Simulation summary

At the r²SCAN+D3(BJ)-ATM level, Ba2YLuO5 (P1) shows a ΔH_mix relative to Ba2Lu2O5 (Ima2) and Ba2Y2O5 (Ima2) of 0.037 meV atom⁻¹.